Computed values

1. lanthanum lutetium oxide LaLuO3 in C2/m, -1% uniaxial strain along [100]: DFT-PBEsol hole effective mass mh* harmonically averaged over directions 2.215 m_e, E_strained − E_unstrained 0.567 meV/atom, uniaxial normal stress (compression negative) -1.157 GPa
2. magnesium cadmium zinc oxide Mg3CdZn2O6 in P3m1: DFT-PBEsol hole effective mass mh* harmonically averaged over directions 0.843 m_e
3. pyrochlore La2Hf2O7 in Fd-3m: DFT-PBE (remark: doubtful) hole effective mass mh* harmonically averaged over directions 1.347 m_e
4. potassium sodium niobium oxide KNaNb2O6 in R3: vdW-DF2 (remark: doubtful) hole effective mass mh* harmonically averaged over directions 1.852 m_e
5. tin zirconium nitride SnZr2N4 in Imma: GLLB-SC hole effective mass mh* harmonically averaged over directions 0.706 m_e
6. TiO2(B) in C2/m, +2% uniaxial strain along [010], other dimensions held: DFT-PBE (remark: doubtful) hole effective mass mh* harmonically averaged over directions 3.709 m_e; vs experiment: unstrained TiO2 (anatase, I41/amd): hole mass 0.8 m_e
7. Bi4S3Te3, sheet, +2% uniaxial strain in its plane, at right angles to a shortest lattice vector: DFT-PBEsol hole effective mass mh* harmonically averaged over directions 0.665 m_e, E_strained − E_unstrained 1.793 meV/atom, uniaxial stress as force per unit width (positive for tension) 1.077 N/m
8. Zn3S2Se in I-4m2, -0.5% biaxial strain in the (001) plane: DFT-r2SCAN hole effective mass mh* harmonically averaged over directions 0.372 m_e, E_strained − E_unstrained 0.335 meV/atom, average in-plane normal stress (+ tensile, − compressive) -0.466 GPa
9. HfZr4S5Se5 in P3m1: DFT-r2SCAN hole effective mass mh* harmonically averaged over directions 0.291 m_e
10. W2Mo2S7Se in Pm: PBE+D3(BJ) hole effective mass mh* harmonically averaged over directions 0.716 m_e
11. GaBNP in P-6m2, -0.5% biaxial strain in the (0001) plane: DFT (LDA) hole effective mass mh* harmonically averaged over directions 0.201 m_e, E_strained − E_unstrained 1.544 meV/atom, average in-plane normal stress (+ tensile, − compressive) -3.092 GPa
12. aluminum gallium nitride AlGaN2 in P3m1, -0.5% uniaxial strain along [1-100]: optB86b-vdW hole effective mass mh* harmonically averaged over directions 0.640 m_e, E_strained − E_unstrained 0.273 meV/atom, uniaxial normal stress (compression negative) -1.510 GPa
13. Pb3ZrHfSnO9 in Pm, -0.5% uniaxial strain along [100]: DFT-PBEsol hole effective mass mh* harmonically averaged over directions 0.762 m_e, E_strained − E_unstrained 0.226 meV/atom, uniaxial normal stress (compression negative) -0.797 GPa
14. magnesium zinc oxide Mg6ZnO7 in R-3m, +1.2% biaxial strain in the (0001) plane: DFT-PBE hole effective mass mh* harmonically averaged over directions 2.244 m_e, E_strained − E_unstrained 2.898 meV/atom, average in-plane normal stress (+ tensile, − compressive) 4.212 GPa
15. perovskite SrTaNO2 in I4/mcm, +4.5% biaxial strain in the (100) plane, other dimensions held: DFT-r2SCAN hole effective mass mh* harmonically averaged over directions 0.388 m_e, E_strained − E_unstrained 74.04 meV/atom, average in-plane normal stress (+ tensile, − compressive) 18.20 GPa
16. SnSeS in P1: PBE+D3(BJ) hole effective mass mh* harmonically averaged over directions 0.648 m_e
17. lutetium copper oxide LuCuO2 in R-3m, at 1.5 GPa: DFT-PBEsol (remark: doubtful) hole effective mass mh* harmonically averaged over directions 1.365 m_e
18. vacancy-ordered double perovskite Cs2PtCl6 in Fm-3m: WC hole effective mass mh* harmonically averaged over directions 3.357 m_e
19. Na6AsPO8 in P23, at 7.5 GPa: DFT-PBE (remark: doubtful) hole effective mass mh* harmonically averaged over directions 3.801 m_e
20. potassium tantalum oxide KTaO3 in Pm-3m, -1.5% uniaxial strain along [111]: DFT-r2SCAN (remark: doubtful) hole effective mass mh* harmonically averaged over directions 1.469 m_e
21. cadmium fluoride CdF2, two-dimensional structure: DFT-r2SCAN (remark: doubtful) hole effective mass mh* harmonically averaged over directions 1.858 m_e
22. ZnCdTe2 in P3m1, -2.25% uniaxial strain along [11-20]: optB88-vdW hole effective mass mh* harmonically averaged over directions 0.193 m_e
23. Al7As4Sb3 in R3m, +1% biaxial strain in the (0001) plane: optB88-vdW hole effective mass mh* harmonically averaged over directions 0.237 m_e
24. rock-salt LiF, at 20 GPa: DFT-PBEsol (remark: doubtful) hole effective mass mh* harmonically averaged over directions 2.136 m_e